At the TASK level, tetragonal RuSc2 (space group P4/mmm) shows a mean density of states in a window of roughly ±0.4 eV centred on EF of 0.744 states/eV per atom.
According to MS-B86bl, CrMoB3 (space group Amm2) (1 + 1 superlattice) has a mean density of states in a window of roughly ±0.4 eV centred on EF of 0.445 states/eV per atom, a DOS spin polarization near EF of 22.16 % and a largest atomic spin magnetic moment of 1.793 μ_B.